Simulation summary

Formula & Case & Theory & Remark & Result \\
\hline
aqueous half-reaction [Sn(H2O)6]⁴⁺ + 2 e⁻ ⇌ [Sn(H2O)5]²⁺ + H2O & - & ωB97M-V/C-PCM//B3LYP-D4 with no outer waters and a literature proton hydration energy & the same calculation in ωB97M-V/SMD missed its lab check & E° vs SHE 2.19 V \\
single cobalt adatom on Mo(110) whose surface layer is a quarter In & - & RPBE & the same calculation in r2SCAN+rVV10 missed its lab check on metal adatoms; the added element's arrangement is assumed & adatom adsorption energy E$_{ads}$ (gas-phase atom as zero, negative if bound) -3.704 eV \\
single Na adatom on a free-standing pristine 1T-PtS$_{2}$ monolayer & - & r2SCAN+rVV10 & not checked against measurements & penetration barrier through the sheet from the landing site 4.88 eV \\
aqueous [VO(OH)(H2O)4]⁺ & distorted octahedral, doublet & B3LYP-D4/C-PCM with no outer waters & - & V–O bond length for the oxo ligand 1.595 Å; bond length R(V–OH) 1.867 Å; shortest V–O$_{w}$ bond distance 2.069 Å; V–H2O bond length (max) 2.345 Å \\
the gas-phase reaction AgEt → AgH + C2H4 & - & transition-state theory on r2SCAN-D4//PBE0-D3(BJ) & not checked against measurements & log10(k∞/s⁻¹) at 200 °C -12.3; log10(k∞/s⁻¹) at 300 °C -7.8; log10(k∞/s⁻¹) at 400 °C -4.7 \\
the gas-phase reaction InCl2(NH2) → InCl2 + NH2 & - & ωB97M-V//PBE0-D3(BJ) & not checked against measurements & bond dissociation energy at 298 K (as an enthalpy) 291.2 kJ mol⁻¹; ΔG$_{rxn}$ at 298 K and 1 bar 246 kJ mol⁻¹; ΔG$_{rxn}$ at 500 K and 1 bar 214 kJ mol⁻¹; ΔG$_{rxn}$ at 700 K and 1 bar 184 kJ mol⁻¹ \\
reaction GeH$_{3}$(OH)(g) + e⁻ → GeH$_{2}$(OH)⁻(g) + H(g) & - & ωB97M-V//ωB97X-D3(BJ) & not checked against measurements & minimum energy thermochemically required for the reaction at 0 K 1.76 eV \\
monoclinic (P21/c) HfO2 with Ba on 6.25% of the cation sites and Mo on 6.25% of the cation sites & stress-free, one quasi-random Hf28Ba2Mo2O64 cell & HSE06 & - & average clamped static dielectric constant 22.4; smallest eigenvalue of the static ε$_{r}$ tensor at zero strain change 17.2; intermediate principal clamped static permittivity ε^S 22.7; largest principal static relative permittivity ε^S 27.5 \\
substitutional F on the O site in amorphous Ga-Zn-O (Ga:Zn = 1:5) & at an O site with original bond lengths of 1.82 and 1.84 Å (Ga–O) and 1.98 Å (Zn–O) & HSE06 (relaxed in HSE06) & a learned potential made the glass; not checked against measurements; one site in one model & reaction energy ΔE for V_O (charge 0) + ½F$_{2}$ → filled site (charge +1) with E$_{F}$ at the conduction band minimum (negative if favourable) -4.09 eV; reaction energy ΔE for V_O (charge +2) + ½F$_{2}$ → filled site (charge +1) with E$_{F}$ at the conduction band minimum (negative if favourable) -4.39 eV \\
(0001) surface of β-Si$_{3}$N$_{4}$ with 6.0 OH and 6.0 NH groups per square nanometre & reaction AcOH → OAc* + H* (by O-H scission, opening one of the surface's Si-N bonds; AcOH = acetic acid), 10 Pa gas pressure, 1.50 nm² cell & transition-state theory on optB88-vdW//r2SCAN+rVV10 & r2SCAN+rVV10 missed its lab check on sticking probabilities; a higher saddle may lie on the way; a lower path may exist; the product can fall back, so it assumes a further step that takes 1 s; the slab has a lower form; with estimated vibrations & log10 of the net rate per site in s⁻¹ at 150 °C, ignoring competing reactions -22.2; log10 of the net rate per site in s⁻¹ at 250 °C, ignoring competing reactions -20.6; log10 of the net rate per site in s⁻¹ at 350 °C, ignoring competing reactions -19.6; log10 of the net rate per site in s⁻¹ at 450 °C, ignoring competing reactions -18.8 \\
a-InGaZnO (In:Ga:Zn = 1:1:2) & Ga atom (bonded to 4 O at 1.82 to 1.87 Å) (the higher in coupling of 2 such), pristine, quenched model 6 & HSE06 on r2SCAN geometries & such values missed their lab check; a learned potential made the glass; the sign means little, as η is near 1 & ⁷¹Ga C_Q 15.1 MHz \\
the reaction Ta(C2H5)F4* + H* → TaF4* + C2H6* on Al-terminated Al3Ta(110) & - & RPBE//rev-vdW-DF2 & this method puts whole depositions too far uphill & ΔE$_{r}$ (each adsorbed species calculated separately) -1.09 eV \\
adsorbed CH$_{2}$C(C)NH$_{2}$ on β-phase Mo$_{2}$N(001) with a mixed Mo–N termination & - & r2SCAN+rVV10//rev-vdW-DF2 & the same calculation in rev-vdW-DF2 missed its lab check; the program warned about an electronic state & formation energy referenced to gas-phase CH$_{4}$, NH$_{3}$ and H$_{2}$ 2.10 eV \\
gas-phase reaction Al(EtCp) → AlH + cyclo[C(CHCH3)CHCHCHCH] & - & CCSD(T)//PBE0-D3(BJ) & the same calculation in ωB97M-V missed its lab check on main-group barriers; the saddle lies below the separated products & Eyring activation enthalpy at 298 K (single step) 211.7 kJ mol⁻¹ \\
Si-I & nearest-neighbor O$_\text{i}$–Se$_\text{Si}$ pair, charge 0, Cs symmetry, atom: the defect's O, with 2 Si as neighbours & r2SCAN & - & on-site force constant along the stiffest axis (all other atoms fixed) 58.3 eV/Å²; intermediate principal value of the onsite force-constant tensor Φ$_{ii}$ (all other atoms clamped) 4.18 eV/Å²; on-site force constant along the softest direction (all other atoms fixed) 1.51 eV/Å² \\
single Cu adatom on bare rutile TiO2(110) & - & rev-vdW-DF2 & the same calculation in r2SCAN+rVV10 missed its lab check on barriers; depends on the slab's thickness & ΔE$_{hop}$, easy direction 0.540 eV; hopping barrier in the direction with the second-lowest diffusion barrier 1.201 eV \\
amorphous MoO$_{3}$ slab with a surface OH density of 4.1 per nm², modeling the native oxide on molybdenum & reaction O-H* + Hf(NMe2)4 → O-Hf(NMe2)3* + HNMe2 (Hf(NMe2)4 = tetrakis(dimethylamido)hafnium) at a full inhibitor layer of aniline (bound by aniline + OH* → C6H6N* + H2O; 2.7 per nm²), 10 Pa gas pressure, 1.46 nm² cell & transition-state theory on HSE06-D3(BJ)//r2SCAN+rVV10 & not checked against measurements; a structure isn't fully relaxed; from a constrained structure, not a true saddle; its electronic state is in doubt; one patch of a glass that a learned potential made; with estimated vibrations & log10 of the net rate per site in s⁻¹ at 150 °C, ignoring competing reactions -5.2; log10 of the net rate per site in s⁻¹ at 250 °C, ignoring competing reactions -1.8; log10 of the net rate per site in s⁻¹ at 350 °C, ignoring competing reactions -0.9 \\
reaction NbF$_{5}$(C$_{2}$H$_{4}$)(g) + e⁻ → NbF$_{4}$(C$_{2}$H$_{4}$)⁻(g) + F(g) & - & B2GP-PLYP-D3(BJ)//ωB97X-D3(BJ) & not checked against measurements & minimum energy thermochemically required for the reaction at 0 K 2.65 eV \\
a-Al$_{2}$O$_{3}$ slab with 7.2 surface OH per nm² & reaction [C4H10O3P]* + Mo(cht)(CO)3 → [C4H10O3P]Mo(cht)(CO)2* + CO (Mo(cht)(CO)3 = tricarbonyl(cycloheptatriene)molybdenum) at a full inhibitor layer of butylphosphonic acid (bound by BuPO3H2 + OH* → PC4H10O3* + H2O; 5.4 per nm²), less one molecule per cell,, 10 Pa gas pressure, 1.11 nm² cell & transition-state theory on HSE06-D3(BJ)//r2SCAN+rVV10 & not checked against measurements; an unconfirmed saddle; one patch of a glass that a learned potential made; the reference layer relaxed to a lower form; the slab has a lower form; with estimated vibrations & activation energy for reaction out of the adsorbed state from the Arrhenius equation at 250 °C 2.19 eV; decadic logarithm of the rate coefficient in s⁻¹ for reaction out of the adsorbed state at 250 °C -9.3; log10(k$_{rev}$/s⁻¹) at 250 °C 11.0; log10 γ (γ = reaction probability per collision) at 250 °C -21.2 \\
amorphous In-Zn oxide (In:Zn = 1:1) & O atom (bonded to 3 In and 1 Zn; 3.98 Å from the defect) at an O vacancy (charge 0; the missing O was bonded to 2 In and 2 Zn; nearest metals Zn at 1.6 Å, In at 2.0 Å, Zn at 2.1 Å, In at 2.3 Å and Zn at 3.4 Å) & r2SCAN & such values missed their lab check; a learned potential made the glass; it may ionize in a larger cell & nuclear quadrupole coupling constant C_Q of ¹⁷O -2.34 MHz; quadrupole asymmetry parameter η 0.25 \\
initially unpassivated iridium (111) surface with hydrogen adsorbed to an areal density of 3.9 atoms/nm² & 0.76 nm² supercell & rev-vdW-DF2//r2SCAN+rVV10 & r2SCAN+rVV10 missed its lab check on level shifts & electronic work function 5.66 eV; ΔWF vs. unmodified surface -0.11 eV \\
clean W(110) & reaction HfCp(NMe2)3 → C11H22HfN3* + H* (by C-H scission; HfCp(NMe2)3 = (cyclopentadienyl)tris(dimethylamido)hafnium) at a full inhibitor layer of butanethiol (bound by BuSH → C4H9* + S* + ½ H2; 2.7 per nm²), 10 Pa gas pressure, 1.48 nm² cell & transition-state theory on rev-vdW-DF2//r2SCAN+rVV10 & not checked against measurements; an unconfirmed saddle; the inhibitors move aside, over an unknown barrier; with estimated vibrations & activation energy for reaction out of the adsorbed state from the Arrhenius equation at 250 °C 1.38 eV; decadic logarithm of the rate coefficient in s⁻¹ for reaction out of the adsorbed state at 250 °C -5.1; log10(k$_{rev}$/s⁻¹) at 250 °C 3.6; log10 γ (γ = reaction probability per collision) at 250 °C -17.5 \\
gaseous Al(NMe2)3 & name: tris(dimethylamido)aluminium & PBE0-D3(BJ)//ωB97X-D3(BJ) & not checked against measurements; the ion is at best metastable & adiabatic electron affinity (AEA) -0.10 eV; anion vertical detachment energy 0.69 eV \\
a-InGaZnO (In:Ga:Zn = 3:2:1) & O atom (bonded to 3 In and 1 Zn at 2.02 to 2.30 Å), pristine, quenched model 1 & r2SCAN & such values missed their lab check; a learned potential made the glass; the sign means little, as η is near 1 & nuclear quadrupole coupling constant C_Q of ¹⁷O 2.08 MHz; quadrupole asymmetry parameter η 0.95 \\
zircon-type HfO$_{4}$Si & point defect Y$_\text{Hf}$, charge state -1 & r2SCAN & such values missed their lab check & initial-state chemical shift of the O 1s binding energy with respect to the defect-free host, averaged over 4 atoms located 2.2 Å from the center of the defect -0.76 eV; initial-state chemical shift of the O 1s binding energy with respect to the defect-free host, averaged over 4 atoms located 2.4 Å from the center of the defect -0.64 eV \\
a-InGaZnO (In:Ga:Zn = 1:1:4) & O atom (bonded to 1 In and 3 Zn; 3.34 Å from the defect) at an O vacancy (charge +2; the missing O was bonded to 1 In and 3 Zn; nearest metals Zn at 2.4 Å, Zn at 2.4 Å, Zn at 2.4 Å, In at 2.6 Å and Zn at 3.1 Å) & r2SCAN & such values missed their lab check; a learned potential made the glass; includes a lasting rearrangement of the glass & nuclear quadrupole coupling constant C_Q of ¹⁷O -2.51 MHz; quadrupole asymmetry parameter η 0.33 \\
gas-phase dissociative electron attachment e⁻ + AlH(SiMe3) → AlH + SiMe3⁻ & - & CCSD(T)//ωB97X-D3(BJ) & not checked against measurements & minimum energy thermochemically required for the reaction at 0 K 0.58 eV \\
a-InGaZnO (In:Ga:Zn = 4:2:3) & O atom (bonded to 2 In and 1 Zn; 2.98 Å from the defect) at interstitial H (charge +1; as a hydroxyl; nearest metals Zn at 2.4 Å, In at 2.5 Å, Zn at 2.6 Å, In at 2.7 Å and Ga at 3.0 Å) & r2SCAN & such values missed their lab check; a learned potential made the glass & nuclear quadrupole coupling constant C_Q of ¹⁷O 4.12 MHz; quadrupole asymmetry parameter η 0.26 \\
H$_{2}$S* on hexagonal La$_{2}$O$_{3}$(0001) hydroxylated to 10.0 OH per nm² & coverage 0.83 per nm², reacted: split into SH (on La) and H (on O), 1 S-H bond opened & HSE06-D3//r2SCAN+rVV10 & not checked against measurements; one of several forms of this termination; the surface is metastable, as it has a lower form; other products may be lower & adsorption energy with surface reaction, referenced to the gas-phase molecule (exothermic negative) -1.47 eV \\
zinc-blende InSb & point defect H$_\text{i}$ & DD-RSH-CAM + a hydrogenic model with r2SCAN's band mass & an unsure finite-size correction; spin-orbit coupling matters here, and is left out; this method missed its lab check & donor level (+/0) above E$_{v}$ 0.44 eV; donor level (+/0) below E$_{c}$ 0.00 eV \\
gas-phase dissociative ionization e⁻ + C6F14 → n-C4F9⁺ + C2F5 + 2 e⁻ & parent molecule: perfluorohexane & B2GP-PLYP-D3(BJ)//ωB97X-D3(BJ) & this method's mean absolute error is over its lab check's limit & minimum energy thermochemically required for the reaction at 0 K 12.54 eV \\
gas-phase reaction WI5 → WI4 + I & - & a collision-limit estimate on PBE0-D3(BJ) & not checked against measurements & upper-limit estimate of log10(k$_{∞}$ / s⁻¹) at T = 200 °C 2.8; upper-limit estimate of log10(k$_{∞}$ / s⁻¹) at T = 300 °C 5.0; upper-limit estimate of log10(k$_{∞}$ / s⁻¹) at T = 400 °C 6.6 \\